DFT results

Q: What does GFN1-xTB (tight binding) give for brookite (titanium dioxide)?
A: The energy relative to anatase is -72.96 meV atom⁻¹.

Q: What does MACE-MPA-0 (machine-learned potential) give for Nb5C6 (space group P63/mcm) (remark: without LO-TO splitting)?
A: The top zone-centre optical mode is 616 cm-1.

Q: What does PBE give for tetragonal Mn2Sb (space group P4/nmm)?
A: The net spin moment is 0.0 Bohr magnetons per atom.
Experiment gives it a saturation moment per atom of 0.627 μB (tetragonal).

Task: estimate the PBE+U result for rhombohedral CrVO₃ (space group R32, rhombohedral) ((0001) in-plane biaxial strain of +1%) (remark: doubtful: the run may have ended in a false, metastable or unconverged electronic or spin state).
Answer: largest local magnetic moment (spin contribution) 2.814 Bohr magnetons